First-principles data

compound  symmetry  theory  result
orthorhombic SiSe2  -  r2SCAN+rVV10 shifted to the HSE06 gap  refractive index along the a axis at 589 nm 2.29; real part of the refractive index for E ∥ b at 589 nm 2.29; c-axis refractive index at 589 nm 2.57
triclinic Co5NiO12  #2  r2SCAN+U+rVV10 shifted to the HSE06 gap  refractive index n for 589 nm light polarised normal to (001) 2.72; principal refractive index at 589 nm (60° from a) 3.61; principal refractive index at 589 nm (30° from b) 3.63
orthorhombic CdNdFrSe3  #63  r2SCAN+rVV10 shifted to the HSE06 gap  refractive index along the a axis at 589 nm 2.53; real part of the refractive index for E ∥ b at 589 nm 2.39; c-axis refractive index at 589 nm 2.54
CsAgP2O6  P21/c  r2SCAN shifted to the HSE06 gap  refractive index at 589 nm at 9° to the c axis 1.62; real part of the refractive index for E ∥ b at 589 nm 1.62; refractive index n for 589 nm light polarised nearly normal to the b–c plane 1.64
monoclinic UFeCl6  #12  r2SCAN+U+rVV10 shifted to the HSE06 gap  real part of the refractive index for E ∥ b at 589 nm 1.82; refractive index at 589 nm at 16° to the c axis 1.89; principal refractive index at 589 nm (34° from a) 1.91
rhombohedral InTlK2Br6  #146  r2SCAN+rVV10 shifted to the HSE06 gap  n⊥c (λ = 589 nm) 1.97; c-axis refractive index at 589 nm 1.94
monoclinic TlPaB2O6  #15  r2SCAN shifted to the HSE06 gap  refractive index at 589 nm at 28° to the c axis 1.84; principal refractive index at 589 nm (43° from a) 1.92; real part of the refractive index for E ∥ b at 589 nm 1.93
monoclinic C8H10O8P2U  #14  r2SCAN+rVV10 shifted to the HSE06 gap  refractive index at 589 nm at 34° to the c axis 1.65; real part of the refractive index for E ∥ b at 589 nm 1.82; principal refractive index at 589 nm (39° from a) 1.83
β-CuAgPO4  -  r2SCAN shifted to the HSE06 gap  refractive index along the a axis at 589 nm 1.93; real part of the refractive index for E ∥ b at 589 nm 1.96; c-axis refractive index at 589 nm 2.00
orthorhombic KVO2(SO4)·H2O  #19  r2SCAN shifted to the HSE06 gap  refractive index along the a axis at 589 nm 1.92; real part of the refractive index for E ∥ b at 589 nm 1.87; c-axis refractive index at 589 nm 1.84
triclinic ZnRbBP2O8  #2  r2SCAN shifted to the HSE06 gap  refractive index at 589 nm at 4° to the c axis 1.56; principal refractive index at 589 nm (17° from a) 1.56; index of refraction at 589 nm for light polarized almost perpendicular to the ac-plane 1.57
triclinic MnPO4  #2  r2SCAN+U shifted to the HSE06 gap  principal refractive index at 589 nm (33° from a) 1.69; refractive index at 589 nm at 12° to the c axis 1.92; principal refractive index at 589 nm (55° from b) 1.99